| Crystal | Case | Method | Remark | Result |
|---|---|---|---|---|
| pristine (10-10) facet of β-phase Si3N4 | surface Si atom (bonded to 3 N, and to Cl of the adsorbate; 0.2 Å above the adsorbate-free surface's top heavy atom) beside intact adsorbed SiCl4, surface concentration Γ = 0.76 nm⁻² | r²SCAN ΔSCF on r²SCAN+rVV10 geometries | its lab check passed, but had no case like this; at best metastable, as a reacted form is lower | Si 2p3/2 core-level binding energy (CLBE, from the surface's pre-adsorption vacuum level, aligned to one measured peak) 108.29 eV; Si 2p3/2 binding energy shift relative to the substrate peak 0.90 eV; Si 2p3/2 XPS shift due to initial-state effects, measured from the substrate's own peak 0.90 eV; final-state (screening) contribution to the Si 2p3/2 binding energy shift from the substrate line 0.00 eV |
| silicon (100) surface in the 2×1 reconstruction with one hydrogen atom bonded to each dimer atom | surface Si atom (bonded to 3 Si, and to Ni of the adsorbate; 1.3 Å below the adsorbate-free surface's top heavy atom; one of 2 alike) beside the adsorbed product of the step Si-H* + NiCp2 → Si-Ni(C5H5)* + CpH, surface concentration Γ = 0.85 nm⁻² | HSE06 ΔSCF on r²SCAN+rVV10 geometries | its lab check passed, but had no case like this; the product may have lower forms | Si 2p3/2 core-level binding energy (CLBE, from the surface's pre-adsorption vacuum level, aligned to one measured peak) 103.93 eV; Si 2p3/2 binding energy shift relative to the substrate peak 0.02 eV |
| hydroxyl-terminated wurtzite ZnO(0001) with bridging OH at a surface density of 5.6 nm⁻² | Si atom (in Cl5Si2; bonded to 3 Cl and Si) of reacted Si2Cl6 (split into Cl5Si2 (on O) and Cl (on Zn)), surface concentration Γ = 0.92 nm⁻² | HSE06 ΔSCF on r²SCAN+rVV10 geometries | its lab check passed, but had no case like this; the slab has an unscreened polarization field; the slab's own field lowers the top's lines by roughly 0.2 eV against the substrate's; other products may be lower | Si 2p3/2 core-level binding energy (CLBE, from the surface's pre-adsorption vacuum level, aligned to one measured peak) 106.64 eV |
| a-Ta2O5 with OH coverage of 4.7 nm⁻² | Si atom (bonded to N and 3 C) of intact adsorbed SiMe3(NMe2), surface concentration Γ = 0.79 nm⁻² | r²SCAN ΔSCF on r²SCAN+rVV10 geometries | its lab check passed, but had no case like this; one small patch, and a learned potential made the glass; the surface is metastable, as it has a lower form; at best metastable, as a reacted form is lower | Si 2p3/2 core-level binding energy (CLBE, from the surface's pre-adsorption vacuum level, aligned to one measured peak) 105.24 eV |
| clean (100) surface of TiN | Si atom (bonded to 3 H and N, and to N of the surface) of intact adsorbed SiH3(NMe2), surface concentration Γ = 0.86 nm⁻² | PBEsol ΔSCF on r²SCAN+rVV10 geometries | its lab check passed, but had no case like this | Si 2p3/2 core-level binding energy relative to EF (calibrated against one experimental peak) 101.48 eV |
| (2×1)-reconstructed Si0.5Ge0.5(100) with each dimer atom capped by a single Cl | surface Si atom (bonded to Cl and Ge, and to 2 O of the adsorbate; 1.2 Å below the adsorbate-free surface's top heavy atom) beside reacted O3 (split into 2 × O (on Si) and O (on Ge and Si)), surface concentration Γ = 0.82 nm⁻² | HSE06 ΔSCF on r²SCAN+rVV10 geometries | one random arrangement of the alloy; other products may be lower | Si 2p3/2 core-level binding energy (CLBE, from the surface's pre-adsorption vacuum level, aligned to one measured peak) 107.36 eV; Si 2p3/2 binding energy shift relative to the substrate peak 1.92 eV |
| hexagonal La2O3 with a bare (0001) surface | Si atom (bonded to N and 3 C) of intact adsorbed SiMe3(NMe2), surface concentration Γ = 0.83 nm⁻² | r²SCAN ΔSCF on r²SCAN+rVV10 geometries | its lab check passed, but had no case like this; a little less sure, as it converged slowly | Si 2p3/2 core-level binding energy (CLBE, from the surface's pre-adsorption vacuum level, aligned to one measured peak) 105.57 eV |
| hydroxylated anatase TiO2(001), with 4.7 terminal OH per nm² | Si atom (bonded to 3 H and N; one of 2 alike) of intact adsorbed trisilylamine, coverage 0.78 per nm² | HSE06 ΔSCF on r²SCAN+rVV10 geometries | its lab check passed, but had no case like this; the real surface's full reconstruction is left out | Si 2p3/2 core-level binding energy (CLBE, from the surface's pre-adsorption vacuum level, aligned to one measured peak) 106.55 eV |
| bare zinc-blende ZnS(110) | Si atom (in Cl3Si; bonded to 3 Cl, and to S of the surface) of reacted SiCl4 (split into Cl3Si (on S and Zn) and Cl (on Zn)), surface concentration Γ = 0.82 nm⁻² | HSE06 ΔSCF on r²SCAN+rVV10 geometries | its lab check passed, but had no case like this; other products may be lower | Si 2p3/2 core-level binding energy (CLBE, from the surface's pre-adsorption vacuum level, aligned to one measured peak) 108.16 eV |